Calculated properties

hexagonal WP (tungsten phosphide) in P-6m2; PBEsol; average DOS within approximately ±0.2 eV of the Fermi level 0.379 states/eV per atom; average Fermi velocity 6.872 10⁵ m/s
epsilon-Au3In, (001) slab, 10.2 Å thin film; WC; average DOS within approximately ±0.2 eV of the Fermi level 0.353 states/eV per atom
Au3Cu in Pm-3m, (111) surface, 9.2 Å film; PW91; average DOS within approximately ±0.2 eV of the Fermi level 0.234 states/eV per atom
IrPd2NiGe2 in P-4m2, (001) surface, 6.4 Å film; PBE; average DOS within approximately ±0.2 eV of the Fermi level 0.698 states/eV per atom
L10 NiCu in P4/mmm, (110) slab, 13.8 Å thin film; LDA (remark: doubtful); average DOS within approximately ±0.2 eV of the Fermi level 1.253 states/eV per atom
hexagonal WPb2 intermetallic in P6222, (0001) slab, 12.7 Å thin film; PBE; average DOS within approximately ±0.2 eV of the Fermi level 0.820 states/eV per atom
CsCl-type RuTi, (110) slab, 8.7 Å thin film; PBE; average DOS within approximately ±0.2 eV of the Fermi level 0.741 states/eV per atom
tetragonal TaAg intermetallic in P4/nmm, (001) slab, 6.0 Å thin film; WC; average DOS within approximately ±0.2 eV of the Fermi level 2.106 states/eV per atom
orthorhombic MgPb intermetallic in Pmma, (100) slab, 8.0 Å thin film; PBE (remark: doubtful: the k-mesh, or the interpolation on it, may be too coarse); average DOS within approximately ±0.2 eV of the Fermi level 0.633 states/eV per atom
CoPt, (110) film, about 11 Å thick; WC; average DOS within approximately ±0.2 eV of the Fermi level 1.262 states/eV per atom; largest on-site spin moment 2.013 μ_B
β-diplatinum silicide, (10-10) slab, 5.6 Å thin film; PBEsol; average DOS within approximately ±0.2 eV of the Fermi level 0.396 states/eV per atom
alpha-ThSi2-type lanthanum disilicide, (100) slab, 10.7 Å thin film; PBEsol; average DOS within approximately ±0.2 eV of the Fermi level 0.530 states/eV per atom
MoGe2 (molybdenum digermanide), (001) slab, ≈12-Å-thick layer; PBEsol+SOC; average DOS within approximately ±0.2 eV of the Fermi level 0.674 states/eV per atom
rhombohedral hafnium zirconium carbide HfZrC2 in R-3m, (10-10) slab, 4.7 Å thin film; PBEsol; average DOS within approximately ±0.2 eV of the Fermi level 0.852 states/eV per atom
monoclinic iron niobium telluride FeNbTe3 in P21/m, isolated sheet, 2-layer stack; PBE+D3(BJ); average DOS within approximately ±0.2 eV of the Fermi level 0.423 states/eV per atom; spin polarization near the Fermi level 0.92 %; largest on-site spin moment 2.141 μ_B
Ir2P (diiridium phosphide), (111) slab, t ≈ 10 Å, outermost Ir atoms replaced with Rh; PBE; average DOS within approximately ±0.2 eV of the Fermi level 0.358 states/eV per atom
tetragonal Zr2Si (dizirconium silicide) in I4/mcm, (101) slab, 10.3 Å thin film; PBE; average DOS within approximately ±0.2 eV of the Fermi level 0.781 states/eV per atom
orthorhombic platinum palladium silicide PtPdSi2 in Pmn21, (100) slab, 5.3 Å thin film; AM05; average DOS within approximately ±0.2 eV of the Fermi level 0.415 states/eV per atom
Li in Im-3m; BLYP; average DOS within approximately ±0.2 eV of the Fermi level 0.485 states/eV per atom; average Fermi velocity 8.279 10⁵ m/s
beta-ZrSi in Cmcm, (001) surface, 5.7 Å film; LDA (remark: doubtful); average DOS within approximately ±0.2 eV of the Fermi level 0.283 states/eV per atom
monoclinic Nb2W3Mo2 intermetallic in C2/m, (100) slab, 9.9 Å thin film; r2SCAN; average DOS within approximately ±0.2 eV of the Fermi level 0.707 states/eV per atom
Mn2PdNi, (110) film, about 8 Å thick (on the ordered crystal's own axes), with Cr for the outermost Mn; PBEsol; average DOS within approximately ±0.2 eV of the Fermi level 1.234 states/eV per atom; spin polarization near the Fermi level 35.36 %; largest on-site spin moment 3.391 μ_B
cubic Mn3Al intermetallic in Fm-3m, (110) slab, 8.1 Å thin film; LDA (remark: not the ground state; doubtful: the cells may be in different spin or electronic states, so their differences needn't come from the stated change); average DOS within approximately ±0.2 eV of the Fermi level 1.146 states/eV per atom; spin polarization near the Fermi level 5.50 %; largest on-site spin moment 2.828 μ_B
Na6ZnGe2 in C2/m, (010) surface, 5.2 Å film; PBEsol+D3(BJ); average DOS within approximately ±0.2 eV of the Fermi level 0.247 states/eV per atom
RbHg2 in Imma, (100) surface, 8.0 Å film; r2SCAN; average DOS within approximately ±0.2 eV of the Fermi level 0.533 states/eV per atom
tetragonal SeS (selenium monosulfide) in P4/mmm, (001) slab, 13.7 Å thin film; vdW-DF2; average DOS within approximately ±0.2 eV of the Fermi level 0.421 states/eV per atom
D023 ZrAl3 in I4/mmm; PBEsol; average DOS within approximately ±0.2 eV of the Fermi level 0.269 states/eV per atom
O1-cobalt dioxide; LDA; average DOS within approximately ±0.2 eV of the Fermi level 0.912 states/eV per atom; average Fermi velocity 1.553 10⁵ m/s; spin polarization near the Fermi level -44.55 %; largest on-site spin moment 0.559 μ_B
rhombohedral Ga2AsSb in R3m; PBE (remark: doubtful); average DOS within approximately ±0.2 eV of the Fermi level 0.028 states/eV per atom
beta1-Cu3Al, (110) slab, 4.1 Å thin film; PBE; average DOS within approximately ±0.2 eV of the Fermi level 0.433 states/eV per atom
monoclinic PtCu5 intermetallic in C2/m, (100) slab, 20.9 Å thin film; AM05; average DOS within approximately ±0.2 eV of the Fermi level 0.329 states/eV per atom
orthorhombic platinum silicide in Pnma, (100) slab, 8.4 Å thin film; PBE; average DOS within approximately ±0.2 eV of the Fermi level 0.362 states/eV per atom